Simulation summary

Zr (space group P63/mmc), dissolved Cr
functional: optB86b-vdW on r²SCAN geometries
remark: the same calculation in r2SCAN missed its lab check on differences between solutes
equilibrium activation enthalpy of vacancy-assisted diffusion, with its most stable site as the zero of energy: 2.93 eV